non-crystalline InGaZnO4, O atom (bonded to 2 Ga and 1 Zn; 3.70 Å from the defect) at interstitial H (charge -1; as a hydroxyl; nearest metals Ga at 2.5 Å, Ga at 2.7 Å, In at 2.8 Å, Ga at 3.2 Å and Zn at 3.2 Å) by LAK on r2SCAN geometries (remark: such values missed their lab check; a learned potential made the glass; it may ionize in a larger cell; metals trap two of the electrons, and in HSE06 such forms are almost never as stable as charge +1; includes a lasting rearrangement of the glass) => quadrupole coupling C_Q of ¹⁷O 4.00 MHz